formula  space group  system  theory  remark  result
ScPdSi  Pnma  r2SCAN structure, axes b < a < c  r2SCAN + Boltzmann transport with a constant relaxation time  this method missed its lab check on Hall coefficients for a constant mean free path; so anisotropic that a polycrystal's value can lie far from the mean  ordinary weak-field Hall coefficient at 295 K (negative if electron-like) (field along a) 5.15 ×10⁻¹⁰ m³/C; ordinary weak-field Hall coefficient at 295 K (negative if electron-like) (field along b) 2.94 ×10⁻¹⁰ m³/C; ordinary weak-field Hall coefficient at 295 K (negative if electron-like) (field along c) 4.63 ×10⁻¹⁰ m³/C; ordinary weak-field Hall coefficient at 295 K (negative if electron-like) (averaged over directions) 4.24 ×10⁻¹⁰ m³/C
Mg3TiNi2  Fd-3m, no. 227  cell and coordinates from the r²SCAN meta-GGA  HSE06 + Boltzmann transport with a constant mean free path  the same calculation in r2SCAN missed its lab check  ordinary weak-field Hall coefficient at 295 K (negative if electron-like) 2.66 ×10⁻¹⁰ m³/C
Pd7Ga3  C2/m, no. 12  r2SCAN-optimized geometry with lattice parameters b < c < a  r2SCAN + Boltzmann transport with a constant mean free path  this method missed its lab check; the bands' parts of the mean Hall coefficient nearly cancel, so unequal scattering could change even its sign; so anisotropic that a polycrystal's value can lie far from the mean  ordinary weak-field Hall coefficient at 295 K (negative if electron-like) (averaged over directions) 0.480 ×10⁻¹⁰ m³/C
cubic rhenium trioxide  -  cell and coordinates from the r²SCAN meta-GGA  HSE06 + Boltzmann transport with a constant mean free path  the same calculation in r2SCAN missed its lab check  ordinary weak-field Hall coefficient at 295 K (negative if electron-like) -2.46 ×10⁻¹⁰ m³/C
YPtSn  Pnma, no. 62  DFT-r2SCAN optimised structure, b0 < a0 < c0  PBEsol + Boltzmann transport with a constant relaxation time  the same calculation in r2SCAN missed its lab check on Hall coefficients for a constant mean free path; a component's sign depends on the scattering that is assumed; so anisotropic that a polycrystal's value can lie far from the mean  ordinary weak-field Hall coefficient at 295 K (negative if electron-like) (field along a) 7.99 ×10⁻¹⁰ m³/C; ordinary weak-field Hall coefficient at 295 K (negative if electron-like) (field along b) 0.363 ×10⁻¹⁰ m³/C; ordinary weak-field Hall coefficient at 295 K (negative if electron-like) (field along c) 4.15 ×10⁻¹⁰ m³/C; ordinary weak-field Hall coefficient at 295 K (negative if electron-like) (averaged over directions) 4.17 ×10⁻¹⁰ m³/C
La2Au  Pnma, no. 62  DFT-r2SCAN optimised structure, b0 < a0 < c0  HSE06 + Boltzmann transport with a constant mean free path  the same calculation in r2SCAN missed its lab check; a component's sign depends on the scattering that is assumed; so anisotropic that a polycrystal's value can lie far from the mean  ordinary weak-field Hall coefficient at 295 K (negative if electron-like) (field along a) 1.66 ×10⁻¹⁰ m³/C; ordinary weak-field Hall coefficient at 295 K (negative if electron-like) (field along b) 7.14 ×10⁻¹⁰ m³/C; ordinary weak-field Hall coefficient at 295 K (negative if electron-like) (field along c) -0.194 ×10⁻¹⁰ m³/C; ordinary weak-field Hall coefficient at 295 K (negative if electron-like) (averaged over directions) 2.87 ×10⁻¹⁰ m³/C
molybdenum ditelluride (MoTe2)  P21/m, no. 11  DFT-r2SCAN optimised structure, b0 < a0 < c0  r2SCAN + Boltzmann transport with a constant mean free path  this method missed its lab check; without dispersion, so weakly bound layers or chains may lie too far apart; so anisotropic that a polycrystal's value can lie far from the mean  ordinary weak-field Hall coefficient at 295 K (negative if electron-like) (averaged over directions) -55.6 ×10⁻¹⁰ m³/C
HfWSi  Pnma  r2SCAN structure, axes b < a < c  r2SCAN with spin–orbit coupling + Boltzmann transport with a constant mean free path  the same calculation in r2SCAN missed its lab check; a component's sign depends on the scattering that is assumed  ordinary weak-field Hall coefficient at 295 K (negative if electron-like) (field along a) 1.75 ×10⁻¹⁰ m³/C; ordinary weak-field Hall coefficient at 295 K (negative if electron-like) (field along b) -5.87 ×10⁻¹⁰ m³/C; ordinary weak-field Hall coefficient at 295 K (negative if electron-like) (field along c) 2.23 ×10⁻¹⁰ m³/C; ordinary weak-field Hall coefficient at 295 K (negative if electron-like) (averaged over directions) -0.626 ×10⁻¹⁰ m³/C